First-principles data

According to r²SCAN, Ag segregant at the N-terminated Ru(0001)/TiN(111) coincidence interface (lowest-energy site, one solute atom per 1.01 nm², 16:13 surface unit cell match, twist angle 13.9°, TiN strain 0.3% and 0.3%) (remark: an idealized interface, with no sites tried inside the TiN) has a nearest N neighbor distance of the Ag solute of 2.38 angstrom, a nearest Ru neighbor distance of the Ag solute of 2.68 angstrom, a nearest Ti neighbor distance of the Ag solute of 3.02 angstrom, a Q_Bader(Ag solute) of 0.18 e and a silver solute atomic volume from Voronoi analysis of 13.6 Å3.